At the DFT (PBEsol) level, Rb3Al2GaBi3H3 in R3 (+2% uniaxial strain along [1-100]) shows a volume of 27.5 Å³/atom.
At the optB88-vdW level, BaS$_{6}$Sc$_{2}$Sr in Cm shows a volume of 25.6 Å³/atom.
According to PBEsol+D3(BJ), AgAl$_{5}$ in P$\bar{6}$2m has a volume of 15.9 Å³/atom.
At the BEEF-vdW level, AsGa$_{5}$PSb$_{3}$ in R3m ((10$\bar{1}$0) biaxial strain, ε = +1.6%) shows a volume of 27.9 Å³/atom.
According to r2SCAN meta-GGA, Mg$_{6}$O$_{8}$Ti in Fm$\bar{3}$m (ε_[001] = -1.5%, uniaxial) has a volume of 9.9 Å³/atom.
At the MACE-MPA-0 (machine-learned potential) level, Sc3PdC in I4/mcm shows a volume of 17.7 Å³/atom.
According to r2SCAN meta-GGA, HNa$_{3}$Se in Pm$\bar{3}$m has a volume of 18.2 Å³/atom.
At the MS2 level, TaNbMoAu in F-43m shows a volume of 17.0 Å³/atom.